Crystal, Symmetry, Case, Functional, Result, experiment
O6 Sc10 Se9, P-1, temperature: 300, Boltzmann equation in r²SCAN+rVV10, "direction-averaged lattice thermal conductivity κL at 300 K from dispersion-corrected r2SCAN 2.79 W m-1 K-1; lowest directional κL at 300 K (r2SCAN, phonon BTE) 2.55 W m-1 K-1; r2SCAN Boltzmann-transport lattice thermal conductivity anisotropy (highest/lowest direction) at 300 K 1.18; mode-averaged phonon linewidth normalized by frequency at 300 K in r2SCAN with van der Waals corrections 2.1 %; relative coherence contribution to the lattice thermal conductivity at 300 K (BTE, r2SCAN) 18.06 %", -
Be5 S1 Se4, I-4, temperature: 300, Boltzmann equation in r²SCAN+rVV10, "direction-averaged lattice thermal conductivity κL at 300 K from dispersion-corrected r2SCAN 56.8 W m-1 K-1; lowest directional κL at 300 K (r2SCAN, phonon BTE) 56.29 W m-1 K-1; r2SCAN Boltzmann-transport lattice thermal conductivity anisotropy (highest/lowest direction) at 300 K 1.03; mean phonon Γ/ω at 300 K (r2SCAN BTE) 0.21 %; relative coherence contribution to the lattice thermal conductivity at 300 K (BTE, r2SCAN) 0.21 %", -
ZnSiS3, C2221, temperature: 300, Boltzmann equation in r²SCAN+rVV10, "direction-averaged lattice thermal conductivity κL at 300 K from dispersion-corrected r2SCAN 9.6 W m-1 K-1; lowest directional κL at 300 K (r2SCAN, phonon BTE) 6.85 W m-1 K-1; r2SCAN Boltzmann-transport lattice thermal conductivity anisotropy (highest/lowest direction) at 300 K 1.70; mean phonon Γ/ω at 300 K (r2SCAN BTE) 1.19 %; relative coherence contribution to the lattice thermal conductivity at 300 K (BTE, r2SCAN) 0.90 %", -
Mg1 S4 Zn3, I-42m, temperature: 300, Boltzmann equation in r²SCAN+rVV10, "direction-averaged lattice thermal conductivity κL at 300 K from dispersion-corrected r2SCAN 19.8 W m-1 K-1; lowest directional κL at 300 K (r2SCAN, phonon BTE) 19.55 W m-1 K-1; r2SCAN Boltzmann-transport lattice thermal conductivity anisotropy (highest/lowest direction) at 300 K 1.02; mean phonon Γ/ω at 300 K (r2SCAN BTE) 1.38 %; relative coherence contribution to the lattice thermal conductivity at 300 K (BTE, r2SCAN) 0.80 %", -
Zn2InPSe2, P3m1, temperature: 300, Boltzmann equation in r²SCAN+rVV10, "direction-averaged lattice thermal conductivity κL at 300 K from dispersion-corrected r2SCAN 13.8 W m-1 K-1; lowest directional κL at 300 K (r2SCAN, phonon BTE) 12.50 W m-1 K-1; r2SCAN Boltzmann-transport lattice thermal conductivity anisotropy (highest/lowest direction) at 300 K 1.16; mean phonon Γ/ω at 300 K (r2SCAN BTE) 0.88 %; relative coherence contribution to the lattice thermal conductivity at 300 K (BTE, r2SCAN) 0.84 %", -
Al1 Cs3 Sb2, P21/c, temperature: 300, Boltzmann equation in r²SCAN+rVV10, "direction-averaged lattice thermal conductivity κL at 300 K from dispersion-corrected r2SCAN 0.28 W m-1 K-1; lowest directional κL at 300 K (r2SCAN, phonon BTE) 0.25 W m-1 K-1; r2SCAN Boltzmann-transport lattice thermal conductivity anisotropy (highest/lowest direction) at 300 K 1.28; mean phonon Γ/ω at 300 K (r2SCAN BTE) 4.96 %; relative coherence contribution to the lattice thermal conductivity at 300 K (BTE, r2SCAN) 39.46 %", -
wurtzite boron monoarsenide, -, temperature: 300, Boltzmann equation in r²SCAN+rVV10, "direction-averaged lattice thermal conductivity κL at 300 K from dispersion-corrected r2SCAN 1065.30 W m-1 K-1; lowest directional κL at 300 K (r2SCAN, phonon BTE) 873.74 W m-1 K-1; r2SCAN Boltzmann-transport lattice thermal conductivity anisotropy (highest/lowest direction) at 300 K 1.33; mean phonon Γ/ω at 300 K (r2SCAN BTE) 0.03 %; relative coherence contribution to the lattice thermal conductivity at 300 K (BTE, r2SCAN) 0.00 %", "BAs (zincblende, F-43m): thermal conductivity = 1300 W/(m K) (single crystal, 298 K)"